Computed values

crystal & case & theory & remark & result \\
\hline
P at the coincidence interface of Mo(110) with Ta-terminated WC-type TaN(0001) & one solute atom per 1.05 nm², matched at 15:14 surface cells, rotated by 0.4°, TaN strained by 1.4% and -0.7% & DFT (r2SCAN) & not checked against measurements; an idealized interface, with no sites tried inside the TaN; the host has moments that may be an artifact & E$_{seg}$^FS, solute from a bulk substitutional site in Mo to the TaN fracture surface (negative = binding) -2.75 eV \\
hydroxylated monoclinic ZrO2(-111), with 4.5 bridging OH per nm² & C atom (in C6H5S; bonded to H and 2 C; one of 5 alike) of reacted PhSH (split into C6H5S (on Zr) and H (on O)), coverage 0.75 per nm² & HSE06 ΔSCF on r2SCAN+rVV10 geometries & not checked against measurements; other products may be lower & core-level C 1s binding-energy shift (relative to C bonded to H and 2 C in gaseous PhSH, 1.39 and 1.40 Å from its heavy neighbours) -1.36 eV \\
restructured a-SiO$_2$ terminated by free OH after adsorption of 0.7 HF molecules per nm² & 1.45 nm² cell & r2SCAN+rVV10 & a rebuilt layer, which a real surface needn't reach; from a provisional projection; one patch of a glass that a learned potential made & mean ICOHP for F-Si pairs where the added F binds to 1 Si -8.98 eV; mean fluorine–silicon bond order (ICOBI) for added fluorine bound to 1 Si 0.67 \\
the transition state of the gas-phase oxygen transfer Pt(CH3)2 + N2O → PtO(CH3)2 + N2 & singlet path & ωB97X-D3(BJ) & - & breaking nitrogen–oxygen bond distance 1.56 Å; breaking-bond N-O MBO 0.65; forming Pt–O bond length 1.96 Å; Mayer bond order (MBO) of the Pt–O bond being formed 0.73 \\
P on the Al site at the coincidence interface between RuAl(110) and Ti-terminated TiN(111) & one solute atom per 1.64 nm², matched at 13:21 surface cells, rotated by 11.3°, TiN strained by 1.7% and -1.2% & RPBE & the same calculation in r2SCAN missed its lab check; an idealized interface, with no sites tried inside the TiN; the conductor would break within itself first & Rice-Wang change in work of separation per solute atom, solute on the TiN fracture surface (negative if embrittling) 1.73 eV \\
free-standing (210) slab of antipolar orthorhombic (Pbca) HfO$_2$ with 7 cation layers & indexed on a 10.0 × 5.2 × 5.0 Å cell, bare & one-shot HSE06 on r2SCAN+rVV10 orbitals and geometries & not checked against measurements; the k-mesh can miss a band edge & ionization energy of the surface with the higher vacuum level 6.33 eV; E$_{vac}$ − E$_{VBM}$ at the surface with the lower E$_{vac}$ 6.22 eV; electron affinity E$_{ea}$ of the termination with the higher vacuum energy 1.52 eV; electron affinity of the surface with the lower vacuum level 1.41 eV; calculated band gap (counting any surface states) 4.80 eV \\
amorphous In-Ga-Zn oxide (In:Ga:Zn = 2:1:1) & O atom (bonded to 2 In and 1 Ga; 2.79 Å from the defect) at interstitial H (charge -1; as H on metal; nearest metals Ga at 1.8 Å, In at 2.0 Å, Zn at 2.5 Å, In at 3.1 Å and Ga at 3.2 Å) & HSE06 on r2SCAN geometries & such values missed their lab check; a learned potential made the glass; usually not the lowest form at this charge & ¹⁷O quadrupole coupling C_Q (eQV_zz/h) 5.40 MHz \\
oxidation reaction between aqueous ethaneperoxoic acid and the silicon-germanium bond of Si(OSiH$_3$)(GeH$_3$)$_2$-GeH$_3$ (cluster representation of SiGe with its native oxide on top) & 3 further explicit waters, etchant at 1 mol/L, one-step oxidation & LC-ωPBE-D3(BJ)/SMD//B3LYP-D4 & this method missed its lab check; ωB97M-V's barriers for Ge and SiGe are far above those from measured etch rates & ΔG‡(25 °C, largest rise from reactants or any earlier minimum) 117.8 kJ mol⁻¹; log10(k$_{Eyring}$/s⁻¹) per bond at 25 °C with 1 mol/L etchant -7.8 \\